Computed values

| compound | case | functional | remark | result |
|---|---|---|---|---|
| gallium nitride | substitutional boron impurity at the gallium site next to a substitutional cadmium impurity at the gallium site, charge -1, atom: N with 1 B at 1.57 Å, 2 Ga at 1.95 to 1.96 Å and 1 Cd at 2.21 Å, 1.6 Å from the defect | r²SCAN | - | ground-state q_Bader(N) -1.75 e; Bader charge difference Δq of N (defective minus pristine crystal) -0.14 e |
| HfO2(-111) (monoclinic, fluorinated, F coverage 18.3 nm⁻²) | N atom (bonded to 2 C and Si, and to Hf of the surface; one of 2 alike) of intact adsorbed SiH(NMe2)3, areal coverage of 0.76 per square nanometer | r2SCAN on r2SCAN+rVV10 geometries | the surface is metastable, as it has a lower form; a bond of the surface opens | ground-state partial charge on N from Bader analysis -1.52 e; Bader charge of N with the core hole (hole charge included) -1.32 e; ΔN_Bader of the adsorbate (core-hole state minus ground state, overestimates charge transfer) 0.13; spread of initial-state N 1s binding-energy shifts over like sites (maximum minus minimum) 0.30 eV |
| distorted form of the adsorbate-free c-TaN(100) surface | N atom (bonded to 2 C and Ta, and to Ta of the surface; N-C 1.47 Å, N-Ta 2.49 Å, N-surface Ta 2.23 Å) of intact adsorbed Ta(NMe2)5, areal coverage of 0.65 per square nanometer | r2SCAN on r2SCAN+rVV10 geometries | the thin slab distorts; the surface is metastable, as it has a lower form; partly dissociated, with a bond stretched by over 18% | ground-state partial charge on N from Bader analysis -1.25 e; Bader charge of N with the core hole (hole charge included) -1.18 e; ΔN_Bader of the adsorbate (core-hole state minus ground state, overestimates charge transfer) 0.57 |
| hydroxylated wz-ZnO(0001) (5.6 μ-OH nm⁻²) | N atom (in C4H12InN2; bonded to 2 C and In) of the adsorbed product of the step O-H* + In(NMe2)3 → O-In(NMe2)2* + HNMe2, areal coverage of 0.92 per square nanometer | r2SCAN on r2SCAN+rVV10 geometries | the slab has an unscreened polarization field; the product may have lower forms | ground-state partial charge on N from Bader analysis -1.23 e; Bader charge of N with the core hole (hole charge included) -1.18 e; ΔN_Bader of the adsorbate (core-hole state minus ground state, overestimates charge transfer) 0.24 |
| aluminum nitride | substitutional sulfur impurity at the nitrogen site next to a substitutional sulfur impurity at the nitrogen site, in the q = 0 charge state | r²SCAN | - | net atomic charge from Bader analysis for one N atom 4.5 Å from the center of the defect -2.38 e; net atomic charge from Bader analysis for one N atom 5.1 Å from the center of the defect -2.42 e; net atomic charge from Bader analysis for one Al atom 6.0 Å from the center of the defect 2.40 e |
| OH-terminated amorphous InGaZnO4 (6.9 OH nm⁻²) | N atom (in C2H7NSi; bonded to 2 C and Si; accepting an H bond from O) of the adsorbed product of the step O-H* + O-SiH(NMe2)2* → (O)2SiH(NMe2)* + HNMe2 (earlier: SiH(NMe2)3 binds at O-H and loses NMe2 as HNMe2), areal coverage of 0.86 per square nanometer | r2SCAN on r2SCAN+rVV10 geometries | one small patch, and a learned potential made the glass; the surface is metastable, as it has a lower form; the product may have lower forms | ground-state partial charge on N from Bader analysis -1.52 e; Bader charge of N with the core hole (hole charge included) -1.33 e; ΔN_Bader of the adsorbate (core-hole state minus ground state, overestimates charge transfer) 0.18 |
| clean β-Si3N4(10-10) surface | surface N atom (bonded to 2 Si, and to Si of the adsorbate; level with the adsorbate-free surface's top heavy atom; one of 2 alike) beside reacted SiCl4 (split into Cl2Si (on N) and 2 × Cl (on Si)), areal coverage of 0.76 per square nanometer | r2SCAN on r2SCAN+rVV10 geometries | other products may be lower | ground-state partial charge on N from Bader analysis -2.28 e; Bader charge of N with the core hole (hole charge included) -1.71 e; spread of initial-state N 1s binding-energy shifts over like sites (maximum minus minimum) 0.06 eV |
| clean (100) surface of germanium with p(2×2) ordering of buckled dimers | N atom (bonded to 2 C and Ti, and to Ge of the surface; one of 2 alike) of intact adsorbed Ti(NMe2)4, areal coverage of 0.78 per square nanometer | r2SCAN on r2SCAN+rVV10 geometries | - | ground-state partial charge on N from Bader analysis -1.27 e; Bader charge of N with the core hole (hole charge included) -1.21 e; ΔN_Bader of the adsorbate (core-hole state minus ground state, overestimates charge transfer) 0.34; spread of initial-state N 1s binding-energy shifts over like sites (maximum minus minimum) 0.12 eV |